Calculated properties

- Si0.5Ge0.5(100), with OH on each dimer's Si and H on its Ge, on alternate sides of the row, F atom (in C4F6; bonded to C; F-C 1.31 Å; one of 3 alike) of reacted hexafluorobutadiene (inserted into a surface Ge-Si bond), coverage 0.82 per nm²: r2SCAN+rVV10 (remark: one random arrangement of the alloy; other products may be lower) z coordinate relative to the highest non-hydrogen atom of the slab without adsorbate 3.5 Å